Computed values

Crystal & Space group & Case & Method & Remark & Result \\
\hline
Y3ScO6 & R-3, no. 148 & Sc-site Ta (site 2 of 2), 1 out of 4 & GGA-PBEsol & - & calculated widest gap near the Fermi level 3.890 eV; calculated gap between filled and empty levels 0.000 eV \\
Na4SnSe4(001) surface & P-42_1c, no. 114 & 7.3-Å-thick slab & TM & - & electron affinity 3.83 eV \\
ZrCuGa(110) surface & F-43m, no. 216 & 12.5-Å-thick slab & r2SCAN+rVV10 & - & surface energy 2.31 J/m2 \\
RhPt3Zn4 & P4/mmm, no. 123 & - & HSE & - & density of states within about 0.4 eV of the Fermi level 0.164 states/eV per atom \\
pyroxene-type BiGaO3(001) surface & - & 19.8-Å-thick slab & r²SCAN & - & ionization energy 4.86 eV \\
ordered GaSe0.5S0.5 & R3m, no. 160 & - & SevenNet-0+D3(BJ) (machine-learned potential) & - & formation energy -0.64 eV/atom \\
Sb2SeTe2 & - & neutral Sb vacancy (next to 2 Se and 4 Te) in a sheet, 20-atom cell, from the pure elements & rVV10 & doubtful: it includes the strain energy of another functional's geometry & formation energy 1.82 eV \\
RaAl2Te4 & I422, no. 97 & Ra-site Cs, 1 out of 4 & r²SCAN & - & lattice constant a 8.941 Å; lattice constant c 6.714 Å; mean distance from the doped site to its 8 nearest neighbours 3.825 Å; change in volume per atom 1.839 % \\